First-principles data

With r2SCAN+rVV10, we obtain for one Ar atom in amorphous phase of TiO2 (transition-state structure in one cell's limiting constriction, whose centre lies 1.16 Å from the nearest atom of the undistorted network, shortest contact 2.50 Å from guest Ar to host Ti) (remark: a learned potential made the glass; bonds of the glass change; the gas only turns or shifts at the saddle; the barrier is only a lower bound for its path; a lower path may be missing) a q_Bader(Ar) of 0.01 e, a largest shift in position of a host atom of 1.78 Å and an E_strain (glass) of 3.43 eV.